| formula | space group | method | permittivity at 633 nm (ε1) | permittivity at 633 nm (ε2) |
|---|---|---|---|---|
| V3Cr2 | I4/mmm | r²SCAN | 7.3 | 30 |
| ScPt2B | P6222 | r²SCAN | 6.2 | 23 |
| CaAu6Zn6 | P6/mmm | r²SCAN | -20 | 18 |
| orthorhombic Al4AuNiY2 | Amm2, No. 38 | r²SCAN | -0.78 | 26 |